Simulation summary

DFT-PBE predicts that Ga2PAs (P-4m2) has an atomic volume of 22.3 Å³ per atom.
DFT-PBE predicts that monoclinic ordered AlP0.5As0.5 (#8) has a computed minimum direct band gap of 1.772 eV.
DFT-PBEsol predicts that Ti3SeS2 (Cm) (-0.8% uniaxial strain along [100]) has a unit-cell parameter a of 8.556 angstrom, a cell length b of 3.280 angstrom, a lattice parameter c of 6.523 angstrom, a density of 5.301 g/cm^3, an average distance from each atom to its closest neighbor of 2.451 angstrom and a distance from sulfur to the closest atom in its first coordination shell of 2.425 angstrom.
r2SCAN+D3(BJ)-ATM predicts that monoclinic Bi4O3Se3 (#5) has an electron band mass of 0.32 m0.